Relaxed structures from a DFT study of 4H-SiC (P63mc) with Tl on 6.25% of the C sites (3.0×10²¹ cm⁻³); periodic array of neutral dopants, site beside 4 Si (hexagonal), at the undoped r2SCAN lattice

They can include metastable forms, forms that only their symmetry keeps from distorting, and reference structures, such as a clean host or a free molecule. Many lattices were held, and may come from another functional.

A doped cell (TlSi16C15), relaxed in r2SCAN on the undoped crystal's lattice:
{"group": "P3m1", "cell": {"a": 6.156, "c": 10.077}, "sites": [["C", "1a", 0, 0, 0.6866], ["C", "1b", "1/3", "2/3", 0.9374], ["C", "1c", "2/3", "1/3", 0.4399], ["C", "3d", 0.0006, 0.5003, 0.6876], ["C", "3d", 0.1692, 0.3385, 0.4495], ["C", "3d", 0.343, 0.1715, 0.9268], ["C", "3d", 0.5062, 0.0124, 0.182], ["Si", "1a", 0, 0, 0.4992], ["Si", "1a", 0, 0, 0.9574], ["Si", "1b", "1/3", "2/3", 0.7497], ["Si", "1c", "2/3", "1/3", 0.2515], ["Si", "3d", 0.2077, 0.4155, 0.2718], ["Si", "3d", 0.3386, 0.1693, 0.7447], ["Si", "3d", 0.5002, 0.0005, 0.5065], ["Si", "3d", 0.5011, 0.0022, 0.9954], ["Tl", "1a", 0, 0, 0.1843]]}

A doped cell (TlSi16C15), relaxed in r2SCAN on the undoped crystal's lattice:
{"group": "P3m1", "cell": {"a": 6.156, "c": 10.077}, "sites": [["C", "1a", 0, 0, 0.1868], ["C", "1a", 0, 0, 0.6866], ["C", "1b", "1/3", "2/3", 0.9388], ["C", "3d", 0.0029, 0.5015, 0.702], ["C", "3d", 0.0106, 0.5053, 0.1777], ["C", "3d", 0.1621, 0.3243, 0.4333], ["C", "3d", 0.3313, 0.1657, 0.9392], ["Si", "1a", 0, 0, 0.001], ["Si", "1a", 0, 0, 0.4993], ["Si", "1b", "1/3", "2/3", 0.7608], ["Si", "1c", "2/3", "1/3", 0.2078], ["Si", "3d", 0.0053, 0.5027, 0.9956], ["Si", "3d", 0.0806, 0.5403, 0.5247], ["Si", "3d", 0.1673, 0.3346, 0.2459], ["Si", "3d", 0.3317, 0.1658, 0.754], ["Tl", "1c", "2/3", "1/3", 0.4362]]}
